DFT results

Q: What does HSE06 give for Ag$_{2}$CuMnF$_{8}$ (space group I-4m2)?
A: The maximum absolute local magnetic moment on Mn (atomic-sphere integration) is 3.25 μB.

Q: What does HSE06 give for CaNiSi$_{2}$O$_{6}$ clinopyroxene?
A: The maximum absolute local magnetic moment on Ni (atomic-sphere integration) is 1.74 μB.

Q: What does HSE06 give for Mn$_{3}$OF$_{5}$ (space group P-1)?
A: The maximum absolute local magnetic moment on Mn (atomic-sphere integration) is 4.23 μB.

Q: What does HSE06 give for Rb$_{2}$KTiCl$_{6}$ (space group Immm)?
A: The maximum absolute local magnetic moment on Ti (atomic-sphere integration) is 0.82 μB.

Task: estimate the HSE06 result for MnFe(BO$_{3}$)$_{2}$ (space group P-1).
Answer: maximum absolute local magnetic moment on Fe (atomic-sphere integration) 4.06 μB and maximum absolute local magnetic moment on Mn (atomic-sphere integration) 3.37 μB

Task: estimate the HSE06 result for AgPbFeF$_{6}$ (space group P4$_{2}$nm).
Answer: maximum absolute local magnetic moment on Fe (atomic-sphere integration) 4.12 μB

Task: estimate the HSE06 result for Ta(O$_{2}$)F$_{5}$ (space group Imm2).
Answer: maximum absolute local magnetic moment on O (atomic-sphere integration) 0.57 μB

Q: What does HSE06 give for Cs$_{3}$RhF$_{7}$ (space group P4/mbm)?
A: The maximum absolute local magnetic moment on Rh (atomic-sphere integration) is 0.62 μB.

Q: What does HSE06 give for KVOF$_{3}$ (space group Pnma)?
A: The maximum absolute local magnetic moment on V (atomic-sphere integration) is 0.73 μB and the maximum absolute local magnetic moment on O (atomic-sphere integration) is 0.11 μB.

Task: estimate the HSE06 result for Mg$_{2}$NiO$_{3}$ (space group Immm).
Answer: maximum absolute local magnetic moment on Ni (atomic-sphere integration) 1.69 μB

Task: estimate the HSE06 result for FrUBr$_{6}$ (space group R-3m).
Answer: maximum absolute local magnetic moment on U (atomic-sphere integration) 1.16 μB

Q: What does HSE06 give for BaCoRuO$_{6}$ (space group P312)?
A: The maximum absolute local magnetic moment on Ru (atomic-sphere integration) is 0.61 μB.